compound & case & method & remark & C 1s binding energy shift relative to C bonded to 3 H and one N in gas-phase SiMe2(NMe2)2 [eV] \\
\hline
amorphous SiO2 surface with OH at an areal density of 4.1 nm⁻² & C atom (in a molecule with no bond to the surface; bonded to 3 H and N; one of 4 alike) of intact adsorbed SiMe2(NMe2)2, surface coverage 0.69 nm⁻² & HSE06 ΔSCF on r²SCAN+rVV10 geometries & not checked against measurements; one small patch, and a learned potential made the glass; the surface is metastable, as it has a lower form & 0.36 \\